Calculated properties

| Compound | Symmetry | System | Functional | Remark | Result |
|---|---|---|---|---|---|
| V4AuGeC2 | No. 187 | gold-197 Mössbauer spectra | DFT-r2SCAN | - | quadrupole splitting (QS) at the Au site -2.28 mm/s; principal component of the electric field gradient at the gold site -21.5 ×10²¹ V/m²; Au quadrupolar asymmetry parameter η_Q 0.00 |
| orthorhombic Ca2Si | No. 62 | N-on-Si substitution (N_Si) | DD-RSH-CAM | - | donor level (+/0) above E_v 0.10 eV; donor ionization energy (+/0) 0.57 eV |
| Y3RhIr2In3 | P-62m | - | DFT-r2SCAN | - | principal component of the electric field gradient at the iridium site 28.3 ×10²¹ V/m²; Ir quadrupolar asymmetry parameter η_Q 0.00 |
| Cs3AuCl | No. 11 | - | r²SCAN+rVV10 | - | plasma energy ħω_p 0.20 eV; root-mean-square Fermi velocity 1.33 ×10⁵ m/s; minimum unscreened plasma frequency 0.17 eV; ω_p,max 0.25 eV |
| Sr3SnTe4 | No. 123 | - | r²SCAN+SOC | The undoped crystal's own electrons and holes change the coefficient by 10 μV/K or more up to 10¹⁸ per cm³ at 900 K, and the second set's often at heavier doping and lower temperature too. Those values hang on the gap, and on giving electrons and holes the same relaxation time. r2SCAN usually makes a gap too narrow. HSE06 gives these bands a gap of 1.06 eV | Seebeck coefficient at zero doping and 600 K with 1/τ(E) ∝ DOS(E) 111 uV/K; Seebeck coefficient at zero doping and 900 K with 1/τ(E) ∝ DOS(E) 98 uV/K |
| CoNi5Ir2 | Pbam | - | DFT-r2SCAN | - | magnitude of e²qQ/h at the Ir site 38.4 MHz; highest ν_NQR(Ir) 19.4 MHz |
| TiCrB3 | Cmcm | - | r²SCAN+SOC | - | orbital magnetic moment of chromium with spins along [0.85 0.01 1] -0.015 μB; Cr orbital moment for magnetization along [0 2 −1] -0.011 μB |
| BaSr7Ca4 | No. 8 | - | DFT-r2SCAN | - | net magnetization 0.00 Bohr magnetons per atom |
| Ir5Zn2GaB2 | P4/mbm | - | DFT-r2SCAN | - | B quadrupolar asymmetry parameter η_Q 0.08 |
| orthorhombic Y2W3O12 | - | antisite W on the Y sublattice (W_Y), optimal growth conditions for forming the defect | r²SCAN with HSE06 band edges | further charges may be stable | formation energy (E_F = E_g/2) 1.58 eV |
| LaIr4Si2 | No. 136 | - | DFT-r2SCAN | - | principal component of the electric field gradient at the iridium site -12.4 ×10²¹ V/m²; Ir quadrupolar asymmetry parameter η_Q 0.23 |
| AuSe3 | No. 62 | gold-197 Mössbauer spectra | r²SCAN+rVV10 | - | quadrupole splitting (QS) at the Au site 2.97 mm/s; principal component of the electric field gradient at the gold site 27.7 ×10²¹ V/m²; Au quadrupolar asymmetry parameter η_Q 0.24 |
| Ag2TiF6 | No. 136 | Al-on-Ti substitution (Al_Ti), optimal growth conditions for forming the defect | r²SCAN with HSE06 band edges | further charges may be stable | formation energy (E_F = E_g/2) -0.16 eV |
| Y2CoFeO6 | No. 12 | - | r²SCAN+U | - | net magnetization 0.50 Bohr magnetons per atom |
| SrZn2As2 | P-3m1 | O on As's site | DFT-HSE06 | - | transition level (+/−) above E_v 0.61 eV; transition level (+/−) below E_c 0.54 eV; double acceptor level (−/2−) above E_v 1.06 eV; double acceptor level (−/2−) below E_c 0.09 eV |
| Li2In2GeS6 | No. 9 | p-type transport | r²SCAN+SOC | - | maximum PF/τ at 600 K 20 ×10¹⁰ W/(m K² s); maximum PF/τ at 900 K 28 ×10¹⁰ W/(m K² s) |